Formula	Space group	System	Method	Theoretical band gap [eV]
Al2 C2 Sr1	P-3m1	+0.8% biaxial strain in the (0001) plane	LMBJ	1.08